Computed values

TlCd<sub>3</sub>O<sub>5</sub>H<sub>4</sub>F<sub>3</sub> [P1]
functional: G0W0 from HSE06
least direct gap by G0W0 from HSE06: 3.84 eV
excess of the least direct gap over the band gap by G0W0 from HSE06: 0.00 eV

lithium lead oxide (Li<sub>4</sub>PbO<sub>4</sub>) [Cmcm]
functional: G0W0 from HSE06
least direct gap by G0W0 from HSE06: 4.28 eV
excess of the least direct gap over the band gap by G0W0 from HSE06: 0.00 eV

barium titanium oxide (Ba<sub>2</sub>TiO<sub>4</sub>) [I4/mmm]
functional: G0W0 from HSE06
least direct gap by G0W0 from HSE06: 4.15 eV
excess of the least direct gap over the band gap by G0W0 from HSE06: 0.18 eV